Calculated properties

r²SCAN + SOC + Boltzmann transport with a constant mean free path run on tantalum monoboride (TaB) in Cmcm, geometry optimized at the r²SCAN level, axis convention c < a < b (remark: not checked against measurements) finished: three-axis average of the transverse orbital MR at a field-mean free path product of 100 T nm = 1.3 %, three-axis average of the transverse orbital MR at a field-mean free path product of 1000 T nm = 50 %, orbital contribution to the longitudinal magnetoresistance at Bλ = 100 T nm, averaged over x, y and z = 0.78 %, orbital contribution to the longitudinal magnetoresistance at Bλ = 1000 T nm, averaged over x, y and z = 23 %
ωB97X-D3(BJ) run on exchange reaction Sn(CH3)4(g) + AlH3(g) → SnH(CH3)3(g) + AlH2(CH3)(g) finished: activation entropy at 298 K and 1 bar relative to the separated reactants on the singlet surface = -149.0 J/(mol K), vibrational zero-point component of Δ‡H on the singlet PES referenced to the separated reactants = 11.7 kJ/mol
harmonic transition-state theory on r²SCAN+rVV10//rev-vdW-DF2 run on *CH3CH2C(O)CHCHCHCH → *CH3CHC(O)CHCHCHCH + *H over Ir(111) (remark: the same calculation in rev-vdW-DF2 missed its lab check on barriers) finished: 200 °C forward rate constant, log10(k/s⁻¹) = 9.4, 300 °C forward rate constant, log10(k/s⁻¹) = 9.9, 400 °C forward rate constant, log10(k/s⁻¹) = 10.2, common logarithm of the rate constant of the back reaction in s⁻¹ per site, at 300 °C and unit coverages = 4.6
rev-vdW-DF2 run on interstitial carbon just below the rhodium (111) surface, energetically most favourable site up to 2.15 Å into the slab, at 1.8 C atoms per square nanometre finished: lowest of the three vibrational frequencies of C (host atoms fixed) = 505 cm⁻¹, vibrational wavenumber of C in the frozen host (intermediate mode of three) = 510 cm⁻¹, highest of the three C normal-mode frequencies in a rigid host = 534 cm⁻¹
PBE0-D3(BJ) run on gas-phase reaction CH2CHNH2 → CH2CH + NH2 (remark: not checked against measurements) finished: enthalpy change for the reaction at 298 K = 428.3 kJ/mol, ΔrS at 298 K, 1 bar = 163 J/(mol K)
harmonic transition-state theory on RPBE//rev-vdW-DF2 run on the reaction MoOF* → MoF* + O* on Mo(110) precovered with 8.9 C per nm², 1.12 nm² cell (remark: the surface itself rearranges; the layer rearranges into a higher form than its reference, and a lower one may exist; the layer has a lower arrangement that the search missed; may include a further rebuilding of the surface) finished: common logarithm of the rate constant of the back reaction in s⁻¹ per site, at 300 °C and unit coverages = 2.7
a collision-limit estimate on r²SCAN-D4//PBE0-D3(BJ) run on gas-phase reaction COF2 → CF2 + O (remark: not checked against measurements) finished: log10(k∞,max/s⁻¹) at 200 °C = -57.5, log10(k∞,max/s⁻¹) at 300 °C = -44.4, log10(k∞,max/s⁻¹) at 400 °C = -35.2
DFT (r2SCAN) run on an extra Cu atom in amorphous GeO2, charge 0, mean over cells' lowest sites (remark: this method missed its lab check; a learned potential made the glass) finished: distance from Cu to its nearest neighbor = 1.83 Å
scalar-relativistic LDA run on pair of neutral Ar and Tl atoms in vacuum, classical trajectories on the repulsive branch of the lowest potential curve found, at the stated c.m. energy (remark: not checked against measurements) finished: diffusion cross-section Q⁽¹⁾ at E = 100 eV = 4.71 Å², diffusion cross-section Q⁽¹⁾ at E = 300 eV = 2.84 Å², diffusion cross-section Q⁽¹⁾ at E = 1000 eV = 1.53 Å², diffusion cross-section Q⁽¹⁾ at E = 3000 eV = 0.790 Å²
hybrid DFT (HSE06) run on one added water molecule (whole or as two hydroxyls) in amorphous Ga-Zn oxide (Ga:Zn = 2:1), at a site beside a void where it rests at charge 0 as two hydroxyls, with O bonded to Ga at 1.87 Å, Zn at 2.06 Å, and O bonded to Ga at 1.88 Å, Zn at 2.05 Å (remark: a learned potential made the glass; not checked against measurements, and a related check on crystals missed; one site in one model) finished: total energy of the two-hydroxyl configuration minus that of the molecular configuration = -0.15 eV
HSE06 on r²SCAN+rVV10 geometries run on wurtzite AlN with Zn on 8.33% of the cation sites and Si on 8.33% of the cation sites, (0001) film at +3% biaxial strain, one quasi-random Al40Zn4Si4N48 cell, lowest unconstrained path found for polarization reversal in 48 formula units finished: calculated bandgap (at the transition state) = 4.1 eV
RPBE//rev-vdW-DF2 run on I atom transfer from adsorbed WI4 to the Si-terminated (112) surface of tetragonal WSi2, leaving WI3* (remark: this method puts whole depositions too far uphill; the surface itself rearranges) finished: reaction energy E_rxn, non-interacting separate adsorbates = -2.09 eV
transition-state theory on HSE06-D3(BJ)//r²SCAN+rVV10 run on Si(110) with H termination away from the reaction site, reaction SiH3* + H* → SiH2* + H2(g) (elimination from an adsorbed fragment; the group's H leaves with the other site's H) at two bonded surface atoms (Si-SiH3 and Si-H), lateral cell area of 1.25 nm² (remark: not checked against measurements) finished: common logarithm of the reaction rate constant over the barrier (s⁻¹) at T = 400 °C = -6.5, common logarithm of the reaction rate constant over the barrier (s⁻¹) at T = 600 °C = -2.1, common logarithm of the reaction rate constant over the barrier (s⁻¹) at T = 800 °C = 0.7, common logarithm of the reaction rate constant over the barrier (s⁻¹) at T = 1000 °C = 2.7
HSE06 (relaxed in HSE06) run on self-trapped-hole peroxide state (q = +2) in amorphous InGaZnO4 quenched at 270 K/ps (remark: a learned potential made the glass; not checked against measurements, and a related check on crystals missed; the sites that gave a value needn't be typical) finished: standard deviation over sites at the top of the valence band of the effective correlation energy U = 0.31 eV
r²SCAN+rVV10 run on C2H6 adsorbed on hydroxylated monoclinic ZrO2(-111), with 4.5 bridging OH per nm², coverage 0.75 per nm², intact (remark: not checked against measurements) finished: electronic adsorption energy ΔE_ads, exothermic negative = -0.38 eV
HSE06 (relaxed in HSE06) run on F interstitial in 2:1:3 (In:Ga:Zn) amorphous In-Ga-Zn oxide, fluoride site at q = -1, F–In bond lengths 2.15, 2.17 and 2.62 Å, E_F at the CBM, referenced to ½F2 (remark: a learned potential made the glass; not checked against measurements; one site in one model) finished: defect formation energy, q = -1 = -3.44 eV